Computed values

Compound  Space group  Theory  Atomic volume [Å^3/atom]
Hf2AgN  P63/mmc  LDA  15.1
CoVSi$_2$  P4/nmm  HISS  11.8